## Zr2Ni3CuGa2 [P3m1, no. 156], Sn substitutional on Ga (next to 3 Cu and 3 Ni), 1 in 8
DFT-HSE06 results
remark: doubtful: it includes the strain energy of another functional's geometry
energy of substitution: 0.28 eV

## Cu2InGaTe4 [I-42m], Zn substituting for Ga, 1 in 4
SOGGA results
remark: doubtful: it includes the strain energy of another functional's geometry
energy of substitution: 0.08 eV